First-principles data

Q: What does HSE06-D3(BJ)//r2SCAN+rVV10 with a ωB97M-V cluster correction give for the etch step (*O)2SiCl2 + HCl(g) → (*O)SiCl3 + *OH (HCl breaking the Si-O back bond; once the site has reacted with 1 HCl) on a-SiO₂ with 4.1 surface OH sites per nm² (attack on the 1.61 Å bond of the Si with pre-reaction bonds to O (1.60, 1.61 Å) and Cl (2.03, 2.04 Å), in a cell of 1.45 nm²) (remark: r2SCAN+rVV10 missed its lab check on barriers; one patch of a glass that a learned potential made; one site of one small amorphous model; the surface is metastable, as it has a lower form)?
A: The Ea (from the adsorbed state) is 1.58 eV, the transition-state energy relative to the separated reactants is 1.15 eV and the Ea (reverse) is 1.22 eV.

Task: estimate the HSE06-D3(BJ)//r2SCAN+rVV10 result for the reaction Si-H* + MoCp2H2 → Si-MoH2(C5H5)* + CpH (MoCp2H2 = bis(cyclopentadienyl)dihydridomolybdenum) on Si(100)-(2×1):H with one H per dimer atom (in-plane cell area 1.18 nm²) (remark: r2SCAN+rVV10 missed its lab check on barriers; a higher saddle may lie on the way; a lower path may exist).
Answer: activation barrier relative to the adsorbed state 1.46 eV and transition-state energy relative to the separated reactants 0.82 eV